First-principles data

## PtSbSm [F-43m]
r2SCAN meta-GGA results
shear modulus: 48 GPa
elastic modulus (E): 124 GPa

## ordered inverse spinel magnesium orthostannate [P4122]
r2SCAN meta-GGA results
shear modulus: 75 GPa
elastic modulus (E): 193 GPa

## 2H-MoS2 [P63/mmc]
r2SCAN+D4 results
shear modulus: 38 GPa
elastic modulus (E): 92 GPa
lab value: Young's modulus 330 GPa (suspended thin sheets, average)

## CsNdTe2 [R-3m]
r2SCAN+rVV10 results
shear modulus: 17 GPa
elastic modulus (E): 43 GPa

## cubic magnesium peroxide
r2SCAN meta-GGA results
shear modulus: 94 GPa
elastic modulus (E): 231 GPa

## As3IrRh5 [I-4m2]
r2SCAN meta-GGA results
shear modulus: 82 GPa
elastic modulus (E): 218 GPa

## Hf2Be17 [R-3m]
r2SCAN meta-GGA results
shear modulus: 157 GPa
elastic modulus (E): 338 GPa

## FrMgSb [Pnma]
r2SCAN meta-GGA results
shear modulus: 7 GPa
elastic modulus (E): 17 GPa

## moncheite (platinum ditelluride)
r2SCAN+rVV10 results
shear modulus: 35 GPa
elastic modulus (E): 88 GPa

## LuO2Y [R-3m]
r2SCAN meta-GGA results
shear modulus: 57 GPa
elastic modulus (E): 146 GPa

## O8Ru3Sr2 [C2/m]
r2SCAN+rVV10 results
shear modulus: 36 GPa
elastic modulus (E): 98 GPa

## AcAl4 [Imma]
r2SCAN meta-GGA results
shear modulus: 41 GPa
elastic modulus (E): 101 GPa

## Ga7Se10 [R32]
r2SCAN meta-GGA results
shear modulus: 19 GPa
elastic modulus (E): 46 GPa

## GeNi3Si5 [P-3m1]
r2SCAN meta-GGA results
shear modulus: 54 GPa
elastic modulus (E): 145 GPa

## Ir2MoRe [Pmm2]
r2SCAN meta-GGA results
shear modulus: 228 GPa
elastic modulus (E): 567 GPa

## B6O12Re [P-1]
r2SCAN meta-GGA results
shear modulus: 24 GPa
elastic modulus (E): 62 GPa

## As3CsO12Zr2 [P213]
r2SCAN meta-GGA results
shear modulus: 43 GPa
elastic modulus (E): 107 GPa

## La3Ni4Sm [P3m1]
r2SCAN meta-GGA results
shear modulus: 10 GPa
elastic modulus (E): 27 GPa

## Ba3Rh4Zn4 [I-43m]
r2SCAN meta-GGA results
shear modulus: 32 GPa
elastic modulus (E): 83 GPa

## BaB2O4 [R-3]
r2SCAN meta-GGA results
shear modulus: 17 GPa
elastic modulus (E): 46 GPa
lab value: BaB2O4 (β, R3): shear modulus 11 GPa; BaB2O4 (phase not stated): Young's modulus 30 GPa

## Ba4Ir11Rh12Tb8 [P2/m]
r2SCAN meta-GGA results
shear modulus: 46 GPa
elastic modulus (E): 124 GPa

## Ge2Ir2NiZn2 [P4/mmm]
r2SCAN meta-GGA results
shear modulus: 65 GPa
elastic modulus (E): 174 GPa

## Al4RaRh [Pmma]
DFT (PBEsol) results
shear modulus: 36 GPa
elastic modulus (E): 89 GPa

## indium monoselenide [C2/m]
r2SCAN+rVV10 results
shear modulus: 14 GPa
elastic modulus (E): 36 GPa